When antiperovskite Fe$_3$RhN ((001) in-plane biaxial strain of -1%) is calculated with LDA (VWN), the calculated bandgap energy is 0.00 eV. When orthorhombic Pb$_2$AsTaO$_6$ (Amm2, #38) ([001] axis strained uniaxially by -2%) is calculated with HSE06@PBE, the calculated bandgap energy is 1.23 eV. We ran GGA-PBEsol on BaFe2PBi (I4mm) and found that its calculated bandgap energy is 0.00 eV. We ran optB86b-vdW on rhombohedral ZrTaC$_2$ (R$\bar{3}$m, #166) and found that its calculated bandgap energy is 0.00 eV.